Calculated properties

Calculations on an isolated pair of neutral Rb and Au atoms (lowest electronic state found, relative to the separate atoms) with scalar-relativistic r2SCAN (remark: not checked against measurements) yield an energy relative to the separated atoms at R = 0.8 Å of 646.8 eV, an energy relative to the separated atoms at R = 0.9 Å of 396.2 eV, an energy relative to the separated atoms at R = 1 Å of 245.9 eV, an energy relative to the separated atoms at R = 1.1 Å of 155.3 eV, an energy relative to the separated atoms at R = 1.2 Å of 99.63 eV and an energy relative to the separated atoms at R = 1.3 Å of 64.54 eV.
With scalar-relativistic ωB97M-V, we obtain for the He + Cs system (two neutral atoms in free space) (state: lowest found, energy reference: free atoms) (remark: not checked against measurements) an energy relative to the separated atoms at R = 0.8 Å of 71.01 eV, an energy relative to the separated atoms at R = 0.9 Å of 47.79 eV, an energy relative to the separated atoms at R = 1 Å of 33.32 eV, an energy relative to the separated atoms at R = 1.1 Å of 23.92 eV, an energy relative to the separated atoms at R = 1.2 Å of 17.50 eV and an energy relative to the separated atoms at R = 1.3 Å of 12.91 eV.
Calculations on an isolated pair of neutral N and Ir atoms (lowest electronic state found, relative to the separate atoms) with scalar-relativistic MP2 (remark: not checked against measurements) yield an energy relative to the separated atoms at R = 0.6 Å of 443.7 eV and an energy relative to the separated atoms at R = 0.7 Å of 243.5 eV.
With scalar-relativistic CCSD(T), we obtain for the Na + Te system (two neutral atoms in free space) (state: lowest found, energy reference: free atoms) (remark: not checked against measurements) an energy relative to the separated atoms at R = 0.25 Å of 6293.0 eV, an energy relative to the separated atoms at R = 0.3 Å of 4177.2 eV, an energy relative to the separated atoms at R = 0.35 Å of 2917.3 eV, an energy relative to the separated atoms at R = 0.45 Å of 1497.5 eV, an energy relative to the separated atoms at R = 0.5 Å of 1103.3 eV and an energy relative to the separated atoms at R = 0.6 Å of 639.1 eV.
Calculations on the He + Hf system (two neutral atoms in free space) (state: lowest found, energy reference: free atoms) with scalar-relativistic r2SCAN (remark: not checked against measurements; lacks spin-orbit coupling, which matters here) yield an energy relative to the separated atoms at R = 2 Å of 0.487 eV, an energy relative to the separated atoms at R = 2.2 Å of 0.343 eV, an energy relative to the separated atoms at R = 2.4 Å of 0.258 eV, an energy relative to the separated atoms at R = 2.6 Å of 0.199 eV, an energy relative to the separated atoms at R = 2.8 Å of 0.156 eV and an energy relative to the separated atoms at R = 3 Å of 0.123 eV.
With scalar-relativistic r2SCAN, we obtain for an isolated pair of neutral Ca and Xe atoms (lowest electronic state found, relative to the separate atoms) (remark: not checked against measurements) an energy relative to the separated atoms at R = 0.6 Å of 1054.5 eV, an energy relative to the separated atoms at R = 0.7 Å of 635.7 eV, an energy relative to the separated atoms at R = 0.8 Å of 411.0 eV, an energy relative to the separated atoms at R = 0.9 Å of 279.7 eV, an energy relative to the separated atoms at R = 1 Å of 195.5 eV and an energy relative to the separated atoms at R = 1.1 Å of 136.4 eV.
Calculations on the Cd + W system (two neutral atoms in free space) (state: lowest found, energy reference: free atoms) with scalar-relativistic ωB97M-V (remark: not checked against measurements; lacks spin-orbit coupling, which matters here) yield an energy relative to the separated atoms at R = 1.1 Å of 168.1 eV, an energy relative to the separated atoms at R = 1.2 Å of 109.7 eV, an energy relative to the separated atoms at R = 1.3 Å of 72.66 eV, an energy relative to the separated atoms at R = 1.4 Å of 48.86 eV, an energy relative to the separated atoms at R = 1.5 Å of 33.25 eV and an energy relative to the separated atoms at R = 1.6 Å of 22.60 eV.
With scalar-relativistic r2SCAN, we obtain for the P + Xe system (two neutral atoms in free space) (state: lowest found, energy reference: free atoms) (remark: not checked against measurements) an energy relative to the separated atoms at R = 0.25 Å of 8495.6 eV, an energy relative to the separated atoms at R = 0.3 Å of 5670.8 eV, an energy relative to the separated atoms at R = 0.35 Å of 3876.0 eV, an energy relative to the separated atoms at R = 0.4 Å of 2719.7 eV, an energy relative to the separated atoms at R = 0.45 Å of 1976.4 eV and an energy relative to the separated atoms at R = 0.5 Å of 1482.5 eV.
With scalar-relativistic ωB97M-V, we obtain for an isolated pair of neutral Nb and Cd atoms (lowest electronic state found, relative to the separate atoms) (remark: not checked against measurements) an energy relative to the separated atoms at R = 1.3 Å of 62.46 eV, an energy relative to the separated atoms at R = 1.4 Å of 42.33 eV, an energy relative to the separated atoms at R = 1.5 Å of 28.86 eV, an energy relative to the separated atoms at R = 1.6 Å of 19.77 eV, an energy relative to the separated atoms at R = 1.8 Å of 9.239 eV and an energy relative to the separated atoms at R = 2 Å of 4.108 eV.
With scalar-relativistic ωB97M-V, we obtain for the Cu + Ag system (two neutral atoms in free space) (state: lowest found, energy reference: free atoms) (remark: not checked against measurements) an energy relative to the separated atoms at R = 2.2 Å of -1.648 eV.
Calculations on the Kr + Re system (two neutral atoms in free space) (state: lowest found, energy reference: free atoms) with scalar-relativistic r2SCAN (remark: not checked against measurements; lacks spin-orbit coupling, which matters here) yield an energy relative to the separated atoms at R = 1.1 Å of 144.3 eV, an energy relative to the separated atoms at R = 1.2 Å of 94.06 eV, an energy relative to the separated atoms at R = 1.3 Å of 62.37 eV, an energy relative to the separated atoms at R = 1.4 Å of 41.48 eV, an energy relative to the separated atoms at R = 1.5 Å of 27.73 eV and an energy relative to the separated atoms at R = 1.6 Å of 18.68 eV.
Calculations on an isolated pair of neutral Al and Ta atoms (lowest electronic state found, relative to the separate atoms) with scalar-relativistic MP2 (remark: not checked against measurements; lacks spin-orbit coupling, which matters here) yield an energy relative to the separated atoms at R = 0.9 Å of 175.0 eV, an energy relative to the separated atoms at R = 1 Å of 113.8 eV, an energy relative to the separated atoms at R = 1.1 Å of 73.24 eV, an energy relative to the separated atoms at R = 1.2 Å of 47.33 eV, an energy relative to the separated atoms at R = 1.3 Å of 30.94 eV and an energy relative to the separated atoms at R = 1.4 Å of 20.29 eV.
With scalar-relativistic ωB97M-V, we obtain for the Cl + Rh system (two neutral atoms in free space) (state: lowest found, energy reference: free atoms) (remark: not checked against measurements) an energy relative to the separated atoms at R = 2 Å of -3.208 eV.
Calculations on the Na + I system (two neutral atoms in free space) (state: lowest found, energy reference: free atoms) with scalar-relativistic PBE0 (remark: not checked against measurements) yield an energy relative to the separated atoms at R = 1.8 Å of 3.197 eV, an energy relative to the separated atoms at R = 2 Å of -0.268 eV and an energy relative to the separated atoms at R = 2.2 Å of -2.064 eV.
Calculations on the Zn + Kr system (two neutral atoms in free space) (state: lowest found, energy reference: free atoms) with scalar-relativistic Hartree-Fock (remark: not checked against measurements) yield an energy relative to the separated atoms at R = 0.6 Å of 978.1 eV, an energy relative to the separated atoms at R = 0.7 Å of 559.4 eV, an energy relative to the separated atoms at R = 0.8 Å of 318.3 eV, an energy relative to the separated atoms at R = 0.9 Å of 191.3 eV, an energy relative to the separated atoms at R = 1 Å of 121.0 eV and an energy relative to the separated atoms at R = 1.1 Å of 79.48 eV.
With scalar-relativistic LDA, we obtain for an isolated pair of neutral Tc and Bi atoms (lowest electronic state found, relative to the separate atoms) (remark: not checked against measurements; lacks spin-orbit coupling, which matters here) an energy relative to the separated atoms at R = 1.2 Å of 129.1 eV, an energy relative to the separated atoms at R = 1.3 Å of 84.69 eV, an energy relative to the separated atoms at R = 1.4 Å of 55.38 eV, an energy relative to the separated atoms at R = 1.5 Å of 36.05 eV, an energy relative to the separated atoms at R = 1.6 Å of 22.59 eV and an energy relative to the separated atoms at R = 1.8 Å of 6.923 eV.